Calculated properties

Task: estimate the the Bethe-Salpeter equation for an X-ray absorption spectrum (on r2SCAN's bands) result for Nd5O4(TeO3)2Cl3 (space group C2/m) (remark: at one of Cl's 2 sites).
Answer: X-ray absorption cross section at the first maximum of the chlorine K edge from the Bethe–Salpeter equation 0.19 Mb